First-principles data

compound; space group; functional; remark; result
ordered Sn0.125Si0.875; #160; GFN1-xTB (tight binding); doubtful: the gap is so narrow that the bands may be crossed or inverted; calculated smallest direct gap 0.568 eV
FeSe; P63mc; rev-vdW-DF2; -; net magnetic moment μ 0.61 μ_B/atom
Ag3 Ir1 Ti4; #123; SCAN; -; DOS near EF (about ±0.2 eV) 1.106 states/eV per atom
TaNbP2; P3m1; GGA-PBE; -; DOS near EF (about ±0.4 eV) 0.673 states/eV per atom